Computed values

Crystal; Space group; Case; Theory; Remark; Result
unsupported 3-cation-layer ZrO₂ (211) slab cleaved from the antipolar Pbca phase; -; indexed with a = 10.1 Å, b = 5.3 Å, c = 5.1 Å, no adsorbates; r²SCAN+rVV10; not checked against measurements; "surface energy γ (mean of both faces) 1.5 J/m2; E − E(bulk monoclinic P21/c) 723.4 meV per cation; bulk energy of the parent phase with respect to monoclinic P21/c bulk 21.0 meV per cation; absolute electrostatic potential energy difference between the vacuum regions on either side of the slab 0.00 eV"
wurtzite Al0.75Sc0.25N with La on 8.33% of the cation sites; -; (0001) film at -2% biaxial strain, one quasi-random Al32Sc12La4N48 cell; DFT-r2SCAN; the same calculation in r2SCAN+rVV10 missed its lab check; thickness coupling coefficient kt² 9.4 %
amorphous Si₃N₄ surface with 4.3 NH₂ nm⁻² and 4.3 NH nm⁻²; -; "reaction [C4H7O]H* + RuO4 → [C4H7O]ORuO2(OH)* at a full inhibitor layer of butanal (bound by butanal → C4H8O*; 0.9 per nm²), 10 Pa gas pressure, 1.16 nm² cell"; transition-state theory on r²SCAN+rVV10; "not checked against measurements; its edge-sharing tetrahedra may be unusually reactive; one patch of a glass that a learned potential made; the slab has a lower form; with estimated vibrations"; "Arrhenius activation energy of the surface reaction starting from the adsorbed state at 250 °C 0.52 eV; log10 of the first-order pre-exponential factor for reaction of the adsorbed species in s⁻¹ at 250 °C 12.7; base-10 logarithm of the unimolecular rate constant from the adsorbed state in s⁻¹ at 250 °C 7.7; decadic logarithm of the reverse reaction rate constant, k in s⁻¹, at 250 °C -5.4; log10 of the fraction of impinging molecules that react at 250 °C -1.1"
reaction HI* → H* + I* on Al-terminated θ-CuAl2(001) precovered with 10.9 F per nm²; -; A = 1.46 nm²; harmonic transition-state theory on rev-vdW-DF2; "this method missed its lab check on clean surfaces' barriers; the surface itself rearranges; the layer rearranges into a lower form than its reference; the layer has a lower arrangement that the search missed; counts from the reactant's rearranged layer; the top may be too high, as its layer is in a higher form than the reactant's; the search may have missed a lower arrangement of the layer; may include a further rebuilding of the surface; only an estimate, as no saddle converged"; "log10(kf/s⁻¹) at 200 °C 12.7; log10(kf/s⁻¹) at 300 °C 12.5; log10(kf/s⁻¹) at 400 °C 12.4"
clean (110) facet of Ta; -; supercell area of 1.23 nm²; r²SCAN+rVV10; -; work function (WF) 4.98 eV
the aqueous cleavage of the Si-O bond of Si(CH2Cl)(OH)2-OSiH3 (a cluster model of a low-k film or a silane's monolayer) by water (helped by H3PO4); -; 3 further explicit waters, etchant at 1 mol/L, associative path; LC-ωPBE-D3(BJ)/SMD//B3LYP-D4; "this method missed its lab check; in ωB97M-V/SMD it lies below a neighboring minimum, so is no barrier from that side"; "G(TS1) − G(separated reactants) for Si–O bond formation with H transfer at 25 °C 82.1 kJ/mol; ΔG‡ of the second TS (Si–O scission with H transfer, 25 °C) measured from the separated reactants 87.0 kJ/mol"
amorphous InGaZnO4 of low density (5.53 g/cm³); -; "In atom (bonded to 6 O; 3.80 Å from the defect) at an O vacancy holding one H (charge -1; as H on metal; the missing O was bonded to 3 In and 1 Ga; nearest metals Ga at 1.9 Å, In at 2.6 Å, In at 2.7 Å, In at 3.1 Å and Ga at 3.2 Å)"; HSE06 on r²SCAN geometries; "such values missed their lab check, which had only other elements; a learned potential made the glass; metals trap two of the electrons, and in HSE06 such forms are almost never as stable as charge +1; includes a lasting rearrangement of the glass"; ¹¹⁵In nuclear quadrupole coupling constant (C_Q) 194 MHz
dissociation of adsorbed HCHO into adsorbed CH₂ and an adsorbed O atom on Si-terminated IrSi(011) (axes b < a < c); -; -; r²SCAN+rVV10//rev-vdW-DF2; not checked against measurements; reaction energy relative to isolated adsorbed species, without coadsorbate interactions 0.31 eV
ligand exchange [SnCl(OH)₃(H₂O)₂] + Cl⁻ + H⁺ ⇌ [SnCl₂(OH)₂(H₂O)₂] + H₂O in water; -; -; LC-ωPBE-D3(BJ)/SMD//B3LYP-D4 with no outer waters and a literature proton hydration energy; not checked against measurements, and ωB97M-V/SMD's mean absolute error on binding constants is 8.1 log units; logarithmic equilibrium constant log K at 25 °C 10.4
ScF(H₂O)₅²⁺ (aq); -; octahedral structure, 2S + 1 = 1; ωB97M-V/SMD//B3LYP-D4 with 12 explicit outer waters; -; sum of IAO charges on the outer-shell water molecules 0.75 e
one Au atom on a free-standing 1H-MoSe₂ monolayer with an Se tetravacancy, two adjacent sites vacant in both the top and bottom faces; -; -; HSE06+rVV10 on r²SCAN+rVV10 geometries; not checked against measurements; penetration barrier through the sheet from the landing site 2.31 eV
vdW stack of 6 WS₂ monolayers in AbA/BcB/CaC/AbA/BcB/CaC registry; -; registry given bottom first, anions in caps; rev-vdW-DF2 with spin-orbit coupling; not checked against measurements; "E_VBM(Γ) − E_vac (top side) -5.448 eV; wavefunction weight on layer 1 from the bottom at the valence band edge Ev 0.00 %; wavefunction weight on layer 2 from the bottom at the valence band edge Ev 2 %; wavefunction weight on layer 3 from the bottom at the valence band edge Ev 9 %; wavefunction weight on layer 4 from the bottom at the valence band edge Ev 29 %; wavefunction weight on layer 5 from the bottom at the valence band edge Ev 44 %"
TiIrGe; Pnma; r2SCAN structure, axes b < a < c; LAK + Boltzmann transport with a constant relaxation time; the same calculation in r2SCAN missed its lab check on Hall coefficients for a constant mean free path; "ordinary low-field Hall coefficient RH for B ∥ a at 295 K (negative for electrons) -1.16 ×10⁻¹⁰ m³/C; ordinary RH at 295 K (H ∥ b, low-field limit, negative if electron-like) 1.12 ×10⁻¹⁰ m³/C; RH (ordinary, B → 0, B ∥ c, T = 295 K, negative if electron-like) -0.881 ×10⁻¹⁰ m³/C; ordinary ⟨RH⟩ (295 K, B → 0, orientation average) -0.306 ×10⁻¹⁰ m³/C"
change from six-coordinate octahedral [InCl₃(OH)(H₂O)₂]⁻ to five-coordinate trigonal bipyramidal [InCl₃(OH)(H₂O)]⁻ in water (both spin singlets); -; liquid water as the balancing species; ωB97M-V/SMD//B3LYP-D4 with 12 explicit outer waters and a learned potential's vibrations; "not checked against measurements; unsure by about 10 kJ/mol"; standard Gibbs energy change (ΔG°, 25 °C) 2.0 kJ/mol
sixth transition state in the aqueous cleavage of the Si-N bond of Si(NH2)2F-NHSiH3 (a cluster model of silicon nitride) by HF2⁻; -; "1 further explicit water, etchant at 1 mol/L, associative path; at this point: Si-N breaks"; ωB97M-V/SMD//B3LYP-D4; -; "WBI of the Si–N bond to the leaving group 0.16; IAO partial charge of the central Si 1.88 e; leaving N atom charge (IAO) -0.98 e"
the gas-phase reaction AlH3 → AlH2 + H; -; -; optB88-vdW//PBE0-D3(BJ); not checked against measurements; 298 K enthalpy of reaction 344.9 kJ/mol